DFT results

Pb6Zn2S3Se5 (space group Pm), neutral Se-on-S antisite (next to 3 Zn), 32-atom cell
functional: r2SCAN meta-GGA
average outward displacement of the defect's nearest neighbors: 0.092 Å
max. displacement of host atoms: 0.097 Å